Compound & Space group & Case & Functional & Remark & Result \\
\hline
rock-salt GaTe & Fm-3m & Sn substituting for Ga, 1 in 27 & hybrid DFT (HSE06) & - & substitution energy 0.3 eV \\
Mg2NiTe3 & P6_322 & - & MACE-MPA-0 (machine-learned potential) & not the ground state & formation energy -0.5 eV/atom \\